First-principles data

aqueous [Ti(C2H5NO2)(OH)3(H2O)2]⁺, octahedral, singlet, ligand bound by 1 carboxyl O, protonated at amine N; ligand, in any protonation state: glycinate / B3LYP-D4/C-PCM with 12 explicit outer waters / mean bond length from Ti to the ligand's carboxyl O 2.056 Å / mean bond length from Ti to hydroxide 1.832 Å / mean bond length from Ti to water 2.338 Å / number of hydrogen bonds donated to the outer waters 8 / number of hydrogen bonds accepted from the outer waters 4